First-principles data

Crystal & Space group & System & Method & Remark & Result \\
\hline
Ba3La4O9 & R3, no. 146 & - & DFT-HSE06 & - & lattice constant a 6.342 Å; lattice constant c 27.01 Å; density 5.884 g/cm³; mean distance to the nearest neighbour 2.399 Å; mean distance from Ba to its 3 nearest neighbours 2.638 Å \\
La3Fe2B2N3 & I4/mmm, no. 139 & - & PET-OMat-S (machine-learned potential) & - & lowest optical phonon at the zone centre (negative if imaginary) 83.03 cm⁻¹ \\
SrCuSF & P4/nmm & Br substituting for F, 1 in 8 & SCAN+rVV10 & doubtful: it includes the strain energy of another functional's geometry & substitution energy 5.0 eV \\
Sc3Ir2In3(10-10) slab & P-62m, no. 189 & 19.2-Å-thick slab & BEEF-vdW & - & work function 3.7 eV \\
KMnCl3 & I4/mcm & neutral K vacancy, 30-atom cell, from the pure elements & SevenNet-0 (machine-learned potential) & - & formation energy 3.4 eV \\
MgY3Ag4 & P4/mmm, no. 123 & neutral missing Mg atom, relative to the pure elements, supercell of 32 atoms & r²SCAN+SOC & doubtful: it includes the strain energy of another functional's geometry & formation energy 1.8 eV \\
V2Fe3Si(10-10) slab & P6_3/mmc, no. 194 & 12.0-Å-thick slab & vdW-DF2 & doubtful & net magnetic moment 0.6 μB per atom \\
MgFeCr4O8 & Imm2, no. 44 & - & DFT-HSE06 & - & largest spin moment on one atom 3.406 μB \\
Y2ScGaN4 & C2/m, no. 12 & neutral Sc on the Ga site, relative to the pure elements, supercell of 32 atoms & r²SCAN+SOC & - & formation energy -4.3 eV \\
SrMgCuF8 & Cm, no. 8 & - & DFT-PBEsol & - & formation energy -2.4 eV per atom \\
LaHfRh2(110) slab & P4/mmm, no. 123 & 4.6-Å-thick slab & HSEsol & - & work function 3.3 eV \\
Hg4SiSe6 & Cc & Bi substituting for Si, 1 in 4 & DFT-r2SCAN & doubtful: it includes the strain energy of another functional's geometry & substitution energy 2.1 eV \\